Calculated properties

| Crystal | Symmetry | Theory | Remark | Cu₄Al–Co₄Al mixing energy (R3̄m endmembers as reference) [meV per atom] |
|---|---|---|---|---|
| CoCu7Al2 | Pm | vdW-DF | doubtful: it includes the strain energy of another functional's geometry | 18.41 |
| Co3CuAl | P2/m | vdW-DF | doubtful: it includes the strain energy of another functional's geometry | 59.67 |